r2SCAN+rVV10 with PBEsol's Born charges and ε∞ gives perovskite-structured BaTiO3 ((111) film clamped to the lattice of SrRuO3, space group R3m, pseudocubic axes a ≤ b ≤ c, single domain at 0 K and fixed strain) (remark: this method missed its lab check; functionals disagree over twofold along one direction; the cell is polar, so this may be a frozen ferroelectric's response) a lowest principal static dielectric constant of 49.6, an intermediate principal static relative permittivity of 74.5 and an ε_static (largest eigenvalue) of 74.6.
PBEsol predicts that (Gd, F) co-doped rutile TiO2 with 1 Gd replacing Ti and 1 F replacing O in 8 formula units (lowest-energy arrangement identified, unstressed, P1, a ≤ b in the ideal rutile setting, single-domain constant-strain response at 0 K) (remark: the same calculation in r2SCAN+rVV10 missed its lab check; the cell is polar, so this may be a frozen ferroelectric's response; undoped rutile TiO2 comes out much too soft) has a lowest principal static dielectric constant of 16.8, an intermediate principal static relative permittivity of 50.8 and an ε_static (largest eigenvalue) of 59.0.
PBEsol predicts that a rutile TiO2/SiO2 (001) superlattice (7 cation layers alternating with 1, unstressed C2/m phase, parent rutile axes with a ≤ b, single-domain state at 0 K, strain held fixed) (remark: the same calculation in r2SCAN+rVV10 missed its lab check; undoped rutile TiO2 comes out much too soft) has a lowest principal static dielectric constant of 88.9, an intermediate principal static relative permittivity of 126 and an ε_static (largest eigenvalue) of 167.
LDA predicts that B1 MgO with 4 substitutional Be on the Mg sublattice per 16-formula-unit supercell (one quasi-random cell, (001) film at 0% biaxial strain, space group P1, pseudocubic axes a ≤ b, single domain at 0 K and fixed strain) (remark: the same calculation in r2SCAN+rVV10 missed its lab check; r2SCAN+rVV10 misses the rise in permittivity seen in real (Be,Mg)O films) has a lowest principal static dielectric constant of 8.74, an intermediate principal static relative permittivity of 9.04 and an ε_static (largest eigenvalue) of 11.6.
LDA gives perovskite-structured LaYO3 (Pnma, relaxed to zero stress, pseudocubic a ≤ b ≤ c, monodomain, T = 0 K, strain held fixed) a lowest principal static dielectric constant of 28.0, an intermediate principal static relative permittivity of 31.0 and an ε_static (largest eigenvalue) of 56.2.
PBEsol predicts that perovskite-structured CaTiO3 (biaxially strained (110) film, ε = -2%, Pnma structure, apc ≤ bpc, single domain, clamped (constant strain), T = 0 K) (remark: the same calculation in r2SCAN+rVV10 missed its lab check; a very soft mode makes the permittivity uncertain normal to the film; functionals disagree over twofold along one direction; r2SCAN+rVV10 overestimates undoped CaTiO3's permittivity) has a lowest principal static dielectric constant of 89.8, an intermediate principal static relative permittivity of 1640 and an ε_static (largest eigenvalue) of 2270.
LDA gives rutile-structured TiO2 with Ti-site Zr substitution (1 in 8 f.u.) ((110) film clamped to the lattice of RuO2, space group C2, the ideal rutile cell's axes a ≤ b, single domain at 0 K and fixed strain) (remark: the same calculation in r2SCAN+rVV10 missed its lab check; functionals give different space groups; for one orientation of the dopants; the cell is polar, so this may be a frozen ferroelectric's response; undoped rutile TiO2 comes out much too soft) a lowest principal static dielectric constant of 179, an intermediate principal static relative permittivity of 202 and an ε_static (largest eigenvalue) of 560.
LDA gives neodymium-doped TiO2 anatase with interstitial hydrogen (1 Nd in place of Ti and 1 H_int in 8 formula units) (lowest-energy configuration found, relaxed to zero stress, space group P1, parent anatase axes with a ≤ b, single domain at 0 K and constant strain) (remark: the same calculation in r2SCAN+rVV10 missed its lab check; the cell is polar, so this may be a frozen ferroelectric's response) a lowest principal static dielectric constant of 23.3, an intermediate principal static relative permittivity of 31.1 and an ε_static (largest eigenvalue) of 37.6.
LDA predicts that perovskite-type SrTiO3 in which hafnium replaces 7 of the titanium atoms in 8 formula units (one special quasirandom structure, stress-free geometry, space group P-1, pseudocubic a ≤ b ≤ c, mechanically clamped single domain at 0 K) (remark: the same calculation in r2SCAN+rVV10 missed its lab check; omits the quantum motion that keeps real SrTiO3 non-polar) has a lowest principal static dielectric constant of 37.7, an intermediate principal static relative permittivity of 39.5 and an ε_static (largest eigenvalue) of 48.2.
r2SCAN+rVV10 with PBEsol's Born charges and ε∞ gives an anatase-phase TiO2/ZrO2 superlattice with (001) interfaces (1 and 1 cation planes in turn, stress-free, space group C2, the ideal anatase cell's axes a ≤ b, single domain at 0 K and fixed strain) (remark: this method missed its lab check; the cell is polar, so this may be a frozen ferroelectric's response) a lowest principal static dielectric constant of 14.5, an intermediate principal static relative permittivity of 23.6 and an ε_static (largest eigenvalue) of 73.1.
LDA gives B1 MgO with 4 substitutional Be on the Mg sublattice per 16-formula-unit supercell (one quasi-random cell, (111) film clamped to the lattice of TiN, space group P1, pseudocubic axes a ≤ b ≤ c, single domain at 0 K and fixed strain) (remark: the same calculation in r2SCAN+rVV10 missed its lab check; for one orientation of the dopants; r2SCAN+rVV10 misses the rise in permittivity seen in real (Be,Mg)O films) a lowest principal static dielectric constant of 9.02, an intermediate principal static relative permittivity of 9.34 and an ε_static (largest eigenvalue) of 11.6.
PBEsol predicts that a rutile TiO2/HfO2 (110) superlattice (2 cation layers alternating with 1, unstressed P-1 phase, parent rutile axes with a ≤ b, single-domain state at 0 K, strain held fixed) (remark: the same calculation in r2SCAN+rVV10 missed its lab check; the rutile cell can't hold a distortion that may lower it; undoped rutile TiO2 comes out much too soft) has a lowest principal static dielectric constant of 24.8, an intermediate principal static relative permittivity of 65.6 and an ε_static (largest eigenvalue) of 130.
r2SCAN+rVV10 with PBEsol's Born charges and ε∞ predicts that TiO2:In,Ta (rutile, 2 In_Ti + 2 Ta_Ti in 8 f.u.) (lowest arrangement found, stress-free, space group Ima2, the ideal rutile cell's axes a ≤ b, single domain at 0 K and fixed strain) (remark: this method missed its lab check; undoped rutile TiO2 comes out much too soft) has a lowest principal static dielectric constant of 28.4, an intermediate principal static relative permittivity of 90.8 and an ε_static (largest eigenvalue) of 186.
LDA predicts that rutile TiO2 with 2 Bi_Ti and 1 V_O per 16-f.u. cell (energetically preferred among the configurations studied, no residual stress, space group No. 8 (Cm), a ≤ b (ideal rutile host axes), monodomain at 0 K with strain held fixed) (remark: the same calculation in r2SCAN+rVV10 missed its lab check; the rutile cell can't hold a distortion that may lower it; the cell is polar, so this may be a frozen ferroelectric's response; undoped rutile TiO2 comes out much too soft) has a lowest principal static dielectric constant of 93.3, an intermediate principal static relative permittivity of 147 and an ε_static (largest eigenvalue) of 329.
r2SCAN+rVV10 with PBEsol's Born charges and ε∞ gives perovskite SrTiO3 ((110) film at -1% biaxial strain, space group Imm2, pseudocubic axes a ≤ b, single domain at 0 K and fixed strain) (remark: this method missed its lab check; a very soft mode makes the permittivity uncertain normal to the film; functionals disagree over twofold along one direction; functionals disagree on whether it's polar; the cell is polar, so this may be a frozen ferroelectric's response; omits the quantum motion that keeps real SrTiO3 non-polar) a lowest principal static dielectric constant of 271, an intermediate principal static relative permittivity of 880 and an ε_static (largest eigenvalue) of 1030.
r2SCAN+rVV10 with PBEsol's Born charges and ε∞ gives TiO2:Y,P (rutile, 1 Y_Ti + 1 P_Ti in 8 f.u.) (lowest-energy arrangement identified, unstressed, P1, a ≤ b in the ideal rutile setting, single-domain constant-strain response at 0 K) (remark: this method missed its lab check; the cell is polar, so this may be a frozen ferroelectric's response; undoped rutile TiO2 comes out much too soft) a lowest principal static dielectric constant of 38.1, an intermediate principal static relative permittivity of 43.5 and an ε_static (largest eigenvalue) of 52.8.
LDA predicts that TiO2 (anatase) ((112) epilayer, biaxial strain +3%, SG C2/c, parent anatase axes, a ≤ b, single domain, T = 0 K, const. strain) (remark: the same calculation in r2SCAN+rVV10 missed its lab check) has a lowest principal static dielectric constant of 28.2, an intermediate principal static relative permittivity of 57.0 and an ε_static (largest eigenvalue) of 65.7.
r2SCAN+rVV10 with PBEsol's Born charges and ε∞ gives perovskite-type SrTiO3 in which barium replaces 3 of the strontium atoms in 4 formula units (lowest arrangement found, (110) film at -2% biaxial strain, space group Pmm2, pseudocubic axes a ≤ b, single domain at 0 K and fixed strain) (remark: this method missed its lab check; for one orientation of the dopants; the cell is polar, so this may be a frozen ferroelectric's response; omits the quantum motion that keeps real SrTiO3 non-polar) a lowest principal static dielectric constant of 47.0, an intermediate principal static relative permittivity of 62.1 and an ε_static (largest eigenvalue) of 166.
PBEsol gives perovskite-type SrTiO3 in which barium replaces 1 of the strontium atoms in 4 formula units ((110) film at 0% biaxial strain, space group Pm, pseudocubic axes a ≤ b, single domain at 0 K and fixed strain) (remark: the same calculation in r2SCAN+rVV10 missed its lab check; functionals disagree over twofold along one direction; for one orientation of the dopants; the cell is polar, so this may be a frozen ferroelectric's response; omits the quantum motion that keeps real SrTiO3 non-polar) a lowest principal static dielectric constant of 95.7, an intermediate principal static relative permittivity of 208 and an ε_static (largest eigenvalue) of 227.
LDA predicts that perovskite-structured CaHfO3 (monodomain P21/c phase under (111) epitaxial strain of -2%, referred to pseudocubic axes a ≤ b ≤ c, fixed-strain response at 0 K) (remark: not checked against measurements) has a lowest principal static dielectric constant of 22.2, an intermediate principal static relative permittivity of 22.8 and an ε_static (largest eigenvalue) of 33.8.
PBEsol predicts that a rutile cell of 8 TiO2 formula units with 1 Ti replaced with Al and 1 H inserted interstitially (lowest-energy site configuration examined, film of (110) orientation biaxially strained to 0%, P1 space group, axes as in ideal rutile with b ≥ a, single domain at 0 K with the cell held fixed) (remark: the same calculation in r2SCAN+rVV10 missed its lab check; the cell is polar, so this may be a frozen ferroelectric's response; undoped rutile TiO2 comes out much too soft) has a lowest principal static dielectric constant of 80.0, an intermediate principal static relative permittivity of 95.4 and an ε_static (largest eigenvalue) of 185.
PBEsol gives perovskite-type SrTiO3 in which barium replaces 1 of the strontium atoms in 4 formula units ((111) film clamped to the lattice of SrRuO3, space group Pm, pseudocubic axes a ≤ b ≤ c, single domain at 0 K and fixed strain) (remark: the same calculation in r2SCAN+rVV10 missed its lab check; functionals disagree over twofold along one direction; functionals disagree on how polar it is; for one orientation of the dopants; the cell is polar, so this may be a frozen ferroelectric's response; omits the quantum motion that keeps real SrTiO3 non-polar) a lowest principal static dielectric constant of 112, an intermediate principal static relative permittivity of 199 and an ε_static (largest eigenvalue) of 249.
PBEsol predicts that anatase TiO2 with 3 Sn for Ti in 8 formula units (one quasi-random cell, stress-free, space group P2, the ideal anatase cell's axes a ≤ b, single domain at 0 K and fixed strain) (remark: the same calculation in r2SCAN+rVV10 missed its lab check) has a lowest principal static dielectric constant of 18.0, an intermediate principal static relative permittivity of 43.9 and an ε_static (largest eigenvalue) of 57.8.
LDA gives perovskite SrTiO3 with 4 Ca for Sr in 8 formula units (one quasi-random cell, (001) film at +3% biaxial strain, space group Pm, pseudocubic axes a ≤ b, single domain at 0 K and fixed strain) (remark: the same calculation in r2SCAN+rVV10 missed its lab check; the perovskite cell's tilts and polarity may come from its cation order; for one orientation of the dopants; the cell is polar, so this may be a frozen ferroelectric's response; omits the quantum motion that keeps real SrTiO3 non-polar) a lowest principal static dielectric constant of 26.6, an intermediate principal static relative permittivity of 45.7 and an ε_static (largest eigenvalue) of 62.7.